crystal & space group & case & functional & remark & hole mass (harmonic mean over directions) [m_e] \\
\hline
Au1 Bi1 Cs2 & Cmcm, No. 63 & +3% (100) biaxial strain, out-of-plane dimension fixed & r2SCAN & doubtful & 1.339 \\
H3 Li1 O2 & C2/m, No. 12 & +1.5% (001) biaxial strain, out-of-plane dimension fixed & LDA & doubtful & 2.901 \\